First-principles data

Formula; System; Theory; Remark; Result
amorphous phase of In-Ga-Zn-O with 1:2:1 cation stoichiometry; "Zn atom (bonded to 4 O; 2.44 Å from the defect) at interstitial H (charge +1; as a hydroxyl; nearest metals Ga at 2.3 Å, Zn at 2.4 Å, Ga at 2.5 Å, Zn at 2.7 Å and Ga at 2.9 Å)"; HSE06 on r2SCAN geometries; "such values missed their lab check; a learned potential made the glass"; QCC C_Q for Zn-67 21.7 MHz
gaseous Ga(C8H14NO)Cl2 (C8H14NO has SMILES CC([O-])=CC(C)=NC(C)C); from the crystal with space group P21/c, 4 formula units per primitive cell; rev-vdW-DF2; -; "dipole moment magnitude 6.98 D; mean distance between bonded gallium and chlorine atoms 2.165 angstrom; mean distance between bonded gallium and oxygen atoms 1.888 angstrom; mean distance between bonded gallium and nitrogen atoms 1.954 angstrom"